DFT results

wurtzite CdSe, Zn substitutional on Cd, growth conditions chosen to minimise the dopant's formation energy, chemical potentials of -0.2 eV (Zn) and 0 eV (Cd) referenced to the elements; r²SCAN+rVV10 with HSE06 band edges (remark: not checked against measurements); defect formation energy at the valence band maximum (q = +2): 1.02 eV; defect formation energy at the valence band maximum (q = 0): 0.10 eV; formation energy with the Fermi level at midgap: 0.10 eV